Simulation summary

| compound | symmetry | system | theory | remark | result |
|---|---|---|---|---|---|
| octafluorocyclobutane adsorbed on bare Si(100), with buckled dimers (p(2×2)) | - | molecular adsorption, coverage 0.85 nm⁻² | ωB97M-V//r2SCAN+rVV10 | the same calculation in r2SCAN+rVV10 missed its lab check; at best metastable, as a reacted form is lower in r2SCAN+rVV10 | adsorption energy (negative if bound) -0.44 eV |
| gas-phase reaction Ti(N(CH3)2)4 + Si(OH)(NH2)3 → Ti(OSi(NH2)3)(N(CH3)2)3 + HN(CH3)2 | - | second reactant: a molecular model of a silanol on nitride; surface modeled: silicon nitride | transition-state theory with Eckart tunneling on PBE0-D3(BJ)//ωB97X-D3(BJ) | not checked against measurements; overstated, as the saddle lies below the reactants | log₁₀[k∞(100 °C)/(cm³ molec⁻¹ s⁻¹)] -14.5; log₁₀[k∞(200 °C)/(cm³ molec⁻¹ s⁻¹)] -15.0; log₁₀[k∞(300 °C)/(cm³ molec⁻¹ s⁻¹)] -15.3; log₁₀[k∞(400 °C)/(cm³ molec⁻¹ s⁻¹)] -15.5 |
| bare Ru(0001) surface | - | reaction C6H13S* + H2 → HexSH + H* at a full inhibitor layer of hexanethiol (bound by HexSH → C6H13S* + ½ H2; 5.7 per nm²), 1.57 nm² periodic slab model | r2SCAN+rVV10 | this method missed its lab check on layers' densities and losses | reaction energy with the products still adsorbed, referenced to the separated reactants 0.80 eV; reaction energy including product desorption, relative to the separated reactants 2.20 eV; reaction energy between isolated reactants and isolated products, surface annealed 2.05 eV; gaseous product desorption energy 1.40 eV |
| B_Al defect 2.1 Å beneath the Al/Ni-terminated (110) surface of NiAl | - | - | r2SCAN+rVV10 on rescaled rev-vdW-DF2 geometries | the same calculation in rev-vdW-DF2 missed its lab check on pure metals | ΔE for host + BH3(g) → host with B in place of one Al + 3/2 H2(g) + Al(s) 0.90 eV; solute segregation energy (zero at the corresponding site 4.2 Å deep, negative where this site is more stable) -0.35 eV |
| loss of one Cl atom from adsorbed SiClF to the surface, forming SiF* and Cl*, on Si-terminated Mo5Si3(110) | - | - | RPBE//rev-vdW-DF2 | - | reaction barrier measured from the adsorbed reactant 0.99 eV |
| α-quartz SiO2 | - | point defect Ir_Si, total magnetization (μB): 1 for q = +2, 0 for q = +1 | DD-r2SCAN | - | (2+/+) double donor level above the valence band 1.34 eV; (2+/+) double donor level below the conduction band 9.24 eV |
| reaction OH* → H* + O* on Mo/Si-terminated tetragonal MoSi2(110) | - | - | harmonic transition-state theory on optB88-vdW//rev-vdW-DF2 | the same calculation in rev-vdW-DF2 missed its lab check on barriers | log₁₀ of the forward rate constant kf (s⁻¹) at 200 °C 6.4; log₁₀ of the forward rate constant kf (s⁻¹) at 300 °C 7.6; log₁₀ of the forward rate constant kf (s⁻¹) at 400 °C 8.4; log10 kb (s⁻¹ per site, unit coverages) at 300 °C 2.2 |
| reactant complex (Ru(C6H6) + Si(NH2)4 → RuH(NHSi(NH2)3)(C6H6), gas phase) | - | triplet; second reactant: a molecular model of an amino group; surface modeled: silicon nitride | PBE0-D3(BJ)//ωB97X-D3(BJ) (ωB97X-V for some structures) | not checked against measurements | H − H(separated reactants) at 298 K -110.7 kJ mol⁻¹ |
| cubic CoSi2 | Fm-3m | freestanding 1.84-nm-thick (111)-oriented thin film, atomic layers: 18, termination: Si on Co (both surfaces), as-cut outer layer spacing: 0.77 Å, adsorbate: F (ordered, top surface), coverage: 8.2 atoms/nm², temperature: 300 K, current direction: [10-1] | r2SCAN | not checked against measurements; partly reconstructed from the ideal cut | Sharvin conductance per unit width with EF shifted by -0.2 eV 17.3 G₀/nm; Sharvin conductance per unit width with EF shifted by -0.1 eV 17.1 G₀/nm; Sharvin conductance per unit width with EF shifted by +0.1 eV 15.7 G₀/nm; Sharvin conductance per unit width with EF shifted by +0.2 eV 14.5 G₀/nm |
| gaseous CoH | - | name: cobalt monohydride | B2GP-PLYP-D3(BJ)//ωB97X-D3(BJ) | not checked against measurements; spin-contaminated; an electronic state is unsure; a ground state's spin is unsure | adiabatic EA 0.70 eV |
| SiHCl3 adsorbed on the clean anatase TiO2(101) surface | - | molecular adsorption, coverage 0.86 nm⁻² | r2SCAN+rVV10 | at best metastable, as a reacted form is lower in r2SCAN+rVV10 | adsorbate net charge from Bader analysis 0.05 e; vacuum level shift ΔE_vac due to adsorption -0.32 eV |
| isolated system of one neutral calcium atom and one neutral nickel atom | - | lowest electronic state found, relative to the separated-atom limit | scalar-relativistic r2SCAN | not checked against measurements | interatomic potential energy U(r) at r = 1.1 Å 36.56 eV; interatomic potential energy U(r) at r = 1.2 Å 21.11 eV; interatomic potential energy U(r) at r = 1.3 Å 11.54 eV; interatomic potential energy U(r) at r = 1.4 Å 5.768 eV; interatomic potential energy U(r) at r = 1.5 Å 2.374 eV; interatomic potential energy U(r) at r = 1.6 Å 0.420 eV |